DFT results

Formula; Symmetry; Case; Functional; Remark; Result
CSeZr₂; R3̄m, #166; W substitutional on Zr, substitution level 1/14; AM05; -; density of states within about 0.4 eV of the Fermi level 0.350 states/eV per atom
zinc tin telluride ZnSnTe₂; P4/mmm, #123; -; DFT-PBE; doubtful; density of states within about 0.4 eV of the Fermi level 0.284 states/eV per atom
manganese iron nitride MnFe₇N₂; P4/mmm, #123; neutral Mn-site vacancy, 40-atom supercell; DFT-PBE; -; "density of states within about 0.4 eV of the Fermi level 0.996 states/eV per atom; spin polarisation near the Fermi level -39.03 %; net spin moment of the cell 78.55 μB; largest spin moment on one atom 3.618 μB"
ordered Ni₂Ge₀.₂₅Si₀.₇₅; Pm, #6; -; revTPSS; -; density of states within about 0.4 eV of the Fermi level 0.431 states/eV per atom
zirconium tungsten molybdenum silicide ZrWMo₂Si₄; Pmm2, #25; Sc substitutional on W, substitution level 1/4; DFT-r2SCAN; -; density of states within about 0.4 eV of the Fermi level 0.407 states/eV per atom
cobalt nickel arsenide CoNiAs₂; Pmma, #51; -; DFT-PBE; -; density of states within about 0.4 eV of the Fermi level 0.676 states/eV per atom
copper gallium selenide; P3m1, #156; -; DFT-PBEsol; -; density of states within about 0.4 eV of the Fermi level 0.205 states/eV per atom
tantalum tungsten sulfide TaWS₄; P6̄m2, #187; neutral W-site vacancy, 24-atom supercell; DFT-r2SCAN; -; density of states within about 0.4 eV of the Fermi level 0.615 states/eV per atom
STaTe; P6̄m2, #187; N substitutional on S, N doping level: 25%; DFT (LDA); -; density of states within about 0.4 eV of the Fermi level 0.679 states/eV per atom
niobium molybdenum boride NbMoB₄; Pmmm, #47; -; DFT-PBEsol; -; density of states within about 0.4 eV of the Fermi level 0.407 states/eV per atom
Sc-Zr-Co compound ScZrCo₄; F4̄3m, #216; Pd substitutional on Co, substitution level 1/16; DFT-PBEsol; -; "density of states within about 0.4 eV of the Fermi level 1.175 states/eV per atom; spin polarisation near the Fermi level -34.14 %"
titanium niobium hydride TiNbH₄; R3̄m, #166; Zr substitutional on Ti, substitution level 1/4; optB88-vdW; -; density of states within about 0.4 eV of the Fermi level 0.398 states/eV per atom